Simulation summary

## ordered Mg0.5Zn0.25Cd0.25Se (I-4)
r2SCAN+D3(BJ) results
remark: doubtful: it includes the strain energy of another functional's geometry
formation enthalpy: -1.11 eV/atom

## ordered Mg0.5Cd0.5SiP2 (I-4), (001)-plane biaxial strain: +2.4%, cell clamped out of plane
TASK results
calculated Eg: 2.24 eV

## ordered W0.75Mo0.25Se0.5Te1.5 (P3m1)
DFT (LDA) results
remark: doubtful: it includes the strain energy of another functional's geometry
formation enthalpy: -0.25 eV/atom

## ordered HfGeSe0.75S0.25 (I4mm)
DFT-HSE06 results
formation enthalpy: -1.09 eV/atom

## CaLaAuGa (F-43m)
SCAN results
atomic volume: 25.1 Å³/atom

## ordered SnTe0.75Se0.25 (C2)
PET-OMat-S (machine-learned potential) results
formation enthalpy: -0.20 eV/atom

## FrCdICl2 (P4/mmm)
DFT-PBEsol results
atomic volume: 32.8 Å³/atom

## HfZrIr2As2 (P-4m2)
revPBE0 results
calculated Eg: 1.31 eV

## SbAl2B2As5 (R3m)
DFT-PBEsol results
density of electronic states g(E) within roughly 0.2 eV on either side of the Fermi level: 0.408 states/eV per atom

## Sr2AgAs (Fm-3m)
DFT-PBEsol results
K0: 42 GPa

## Ag2ZnSe4 (I41/a)
DFT-HSE06 results
remark: without LO-TO splitting
highest Γ-point phonon frequency: 242 1/cm

## BaTiF6 (barium fluorotitanate) (R-3m)
B3PW91 results
calculated lowest direct band-gap energy E_dir: 6.971 eV